Formula & Symmetry & Method & Remark & Heat of formation [eV atom⁻¹] \\
\hline
ordered Cd$_{1.5}$Mg$_{1.5}$P$_{2}$ & #111 & DFT (PBEsol) & doubtful: it includes the strain energy of another functional's geometry & -0.2 \\
Y2In3AlN6 & Cm & PET-MAD-S 1.6 (machine-learned potential) & - & -0.8 \\